First-principles data

Crystal  Symmetry  Functional  Result
Ag4MgSb  C2/m, no. 12  DFT (r2SCAN)  states at Fermi level with spin-orbit coupling 0.25 per eV per atom
Sn2Pd3Na2  R-3m, no. 166  DFT (r2SCAN)  states at Fermi level with spin-orbit coupling 0.33 per eV per atom
Ni5HfP  P4/mmm, no. 123  DFT (r2SCAN)  states at Fermi level with spin-orbit coupling 0.53 per eV per atom; cohesive energy with spin-orbit coupling 5.11 eV/atom
VSbF2  C2/m, no. 12  r2SCAN+U+rVV10  states at Fermi level with spin-orbit coupling 0.23 per eV per atom